Formula, Space group, Case, Method, Remark, Result
zinc-blende GaP, -, "P_{Ga} center, charge +1, spin 1/2, about C3v symmetry, nucleus: Ga with 4 P at 2.36 Å, 5.87 Å from the atom with the most spin, mean of 3 alike", HSE06, -, integrated spin magnetization in the atom's Voronoi volume 0.008 electrons; Ns↑ − Ns↓ in the atom's PAW sphere 0.003 electrons; p-projected spin magnetization within the atom's PAW sphere 0.005 electrons; integrated d spin density inside the atomic PAW sphere 0.001 electrons
PtAl2, Fm-3m, "randomly placed Pt atoms on Al sites, 5.8 per 100 lattice sites, or 9% of the Al sites", PBEsol, -, closest Pt···Pt contact 2.57 Å; minimum interatomic distance r_min for Pt-Al pairs 2.44 Å; closest Al···Al contact 2.84 Å
gas-phase dissociative electron attachment e⁻ + BMe2(OPh) → BMe(OPh) + CH3⁻, -, -, PBE0-D3(BJ)//ωB97X-D3(BJ), not checked against measurements, thermochemical threshold Eth(0 K) 4.39 eV
periclase (MgO), -, "(v_{O}–Sc_{Mg}) defect complex, charge 0, spin 1/2, about C2v symmetry, nucleus: Mg with 5 O at 2.10 to 2.12 Å, 4.08 Å from the atom with the most spin", HSE06, the isotropic part lacks core polarization, ²⁵Mg Fermi contact term a_iso 6.68 MHz; b(²⁵Mg) = (A∥ − a)/2 0.27 MHz
the reaction Ni(CH2CHCH2)2* + H* → Ni(CH2CHCH2)* + CH3CHCH2* on Al-terminated NiAl(100), -, -, harmonic transition-state theory on RPBE//rev-vdW-DF2, "only an estimate, as no saddle converged", "base-10 logarithm of the per-site forward rate constant in s⁻¹ at 200 °C and unit coverages 4.8; base-10 logarithm of the per-site forward rate constant in s⁻¹ at 300 °C and unit coverages 6.5; base-10 logarithm of the per-site forward rate constant in s⁻¹ at 400 °C and unit coverages 7.7; log10 kb (s⁻¹ per site, unit coverages) at 300 °C -2.9"
a-InGaZnO4 cooled at a rate of 3 × 10¹² K/s, -, "O atom (bonded to 2 In and 1 Ga; 3.26 Å from the defect) at interstitial H (charge -1; as H on metal; nearest metals In at 1.8 Å, Zn at 2.5 Å, Ga at 2.9 Å, In at 3.1 Å and Ga at 3.1 Å)", r2SCAN, "not checked against measurements; a learned potential made the glass; usually not the lowest form at this charge; includes a lasting rearrangement of the glass; without the cell's charged background, about 0.2 eV higher per unit of positive charge; with the core hole its sign may differ", "ΔEB(O 1s, initial state) with respect to the pristine-film O average 0.09 eV; initial-state O 1s core-level binding energy shift relative to the same atom in the defect-free structure 0.16 eV"
the gas-phase reaction CH2CCHNCH2 → CH2NCHCCH + H, -, -, r²SCAN-D4//PBE0-D3(BJ), not checked against measurements, reaction enthalpy at 298 K 334.4 kJ/mol
amorphous In-Ga-Zn oxide (In:Ga:Zn = 1:1:2), -, "Zn atom (bonded to 4 O; 2.85 Å from the defect) at an O vacancy holding one H (charge -1; as H on metal; the missing O was bonded to 1 In and 3 Zn; nearest metals Zn at 1.7 Å, In at 1.8 Å, Zn at 2.2 Å, Zn at 2.5 Å and Zn at 3.5 Å)", LAK on r²SCAN geometries, "such values missed their lab check; a learned potential made the glass; it may ionize in a larger cell; metals trap two of the electrons, and in HSE06 such forms are almost never as stable as charge +1", QCC C_Q for Zn-67 26.8 MHz
Ru(cyclo[CH2CHCHCHCHCH]) adsorbed on RuAl(110) terminated by both Al and Ru, -, -, RPBE//rev-vdW-DF2, "the same calculation in rev-vdW-DF2 missed its lab check; an adsorbate's ring lies on the surface, and has nearly left its metal", "E_f [reference phases: Ru(s), CH4(g), H2(g)] 7.81 eV"
amorphous HfO2 on amorphous In3GaZn2O8, -, In atom (bonded to 1 H at 1.83 Å and 4 O at 2.02 to 2.19 Å; bonded to the added H; 1.3 Å into the amorphous In3GaZn2O8 from the interface) at an O vacancy with added 2 H (charge +2; 1.3 Å into the amorphous In3GaZn2O8 from the interface) in a stack, HSE06, one small model of the interface, IAO atomic charge of indium in the electronic ground state 1.10 e
3C-SiC, No. 216, "(B_{Si}–Al_{Si}) defect complex, 3C host, defect with charge -1 and Cs point-group symmetry", PBEsol at r²SCAN's lattice, -, average distance between the defect B atom and 3 neighboring C atoms 1.717 Å
HfB2 (hafnium boride), No. 191, "additional atom of chromium, kick-out configuration on an B site", RPBE on r²SCAN geometries, -, atomic magnetic moment of chromium 1.34 μ_B
"sodium-substituted bulk ZnO in the graphite-like hexagonal phase (sheets held planar, 8.33% of cations substituted, compensated by removing 4.17% of the oxygen)", -, "zero stress, one Zn44Na4O46 special quasirandom structure (SQS)", r²SCAN+rVV10, not checked against measurements, relative energy with respect to the wurtzite phase 78.6 meV per formula unit
α-quartz SiO2, P3221, "C on Si's site next to interstitial Li, in its lowest form at each charge", DD-r²SCAN, not checked against measurements, acceptor level (0/1−) above Ev 7.73 eV; pressure coefficient of the energy separation from the VBM up to the (0/-1) level 143 meV/GPa; pressure derivative of the (0/-1) level depth below the conduction-band minimum -14 meV/GPa
otherwise H-covered AlN(0001), -, "reaction Al(CH3)3(g) + NH2* → NH(Al(CH3)2)* + CH4(g) (exchange with a surface group; the two bonds swap partners) at a surface Al atom, H on three top atoms in four, a neighbouring Al bears H, 1.00 nm² cell", HSE06-D3(BJ)//r²SCAN+rVV10, not checked against measurements; the surface rearranged as it relaxed, "adsorption energy before reaction, E(adsorbed) − E(separated) -1.99 eV"
"amorphous multicomponent oxide with In, Ga and Zn cations in a mole ratio of 1:4:1", -, "Zn atom (bonded to 4 O; 3.37 Å from the defect) at interstitial H (charge +1; as a hydroxyl; nearest metals Ga at 2.4 Å, Zn at 2.5 Å, In at 2.6 Å, In at 2.8 Å and Zn at 3.4 Å)", r2SCAN, such values missed their lab check; a learned potential made the glass, QCC C_Q for Zn-67 30.1 MHz; electric field gradient asymmetry parameter 0.40